DFT results

Compound & Space group & Theory & Surface energy γ [J/m²] \\
\hline
TaTi5C5 (101) surface & C2/m & r2SCAN meta-GGA & 1.92 \\